Computed values

DFT-r2SCAN predicts that LaAuAl₆ (P4/mmm) has an Al–Al nearest-neighbor distance of 2.52 Å, a distance between the nearest gold and aluminum atoms of 2.62 Å and a distance between the nearest lanthanum and aluminum atoms of 3.36 Å.
r2SCAN+rVV10 predicts that K₃CmBr₆ (P2₁/c) has a shortest Cm–Br bond length of 2.85 Å and a distance between the nearest potassium and bromine atoms of 3.17 Å.
DFT-r2SCAN gives NbFeIr (Imma) a Fe–Fe nearest-neighbor distance of 2.41 Å, a distance between the nearest iron and iridium atoms of 2.50 Å and a distance between the nearest niobium and iron atoms of 2.84 Å.
DFT-r2SCAN gives Ca6Pd2Au (Immm) a Pd–Pd nearest-neighbor distance of 2.76 Å, a distance between the nearest calcium and palladium atoms of 2.88 Å, a distance between the nearest palladium and gold atoms of 3.08 Å and a distance between the nearest calcium and gold atoms of 3.20 Å.
r2SCAN+rVV10 gives SrCa₂F (Fd3̄m) a distance between the nearest calcium and fluorine atoms of 2.28 Å and a distance between the nearest strontium and calcium atoms of 4.36 Å.
DFT-r2SCAN gives KNb₁₃O₃₃ (C2/m) a distance between the nearest niobium and oxygen atoms of 1.77 Å and a distance between the nearest potassium and oxygen atoms of 2.65 Å.
DFT-r2SCAN predicts that Tl₂MgF₈ (C2/m) has a distance between the nearest magnesium and fluorine atoms of 1.92 Å and a distance between the nearest thallium and fluorine atoms of 2.08 Å.
DFT-r2SCAN predicts that Mg₄CuAu (I422) has a distance between the nearest copper and gold atoms of 2.66 Å and a distance between the nearest magnesium and copper atoms of 2.77 Å.
r2SCAN+U+rVV10 predicts that TlBaFe₂Br₈ (P1) has a distance between the nearest iron and bromine atoms of 2.32 Å, a distance between the nearest barium and bromine atoms of 3.20 Å and a distance between the nearest thallium and bromine atoms of 3.25 Å.
r2SCAN+rVV10 gives RaEuCl₄ (P4/mmm) a distance between the nearest europium and chlorine atoms of 3.04 Å and a distance between the nearest radium and chlorine atoms of 3.19 Å.
r2SCAN+rVV10 predicts that La₄FeSb₂Se₁₀ (Pbcm) has a distance between the nearest iron and selenium atoms of 2.40 Å, a distance between the nearest antimony and selenium atoms of 2.61 Å and a distance between the nearest lanthanum and selenium atoms of 3.03 Å.
DFT-r2SCAN predicts that Rb₂MgNp₃O₁₂ (R3̄m) has a distance between the nearest neptunium and oxygen atoms of 1.86 Å, a distance between the nearest magnesium and oxygen atoms of 2.06 Å and a distance between the nearest rubidium and oxygen atoms of 3.28 Å.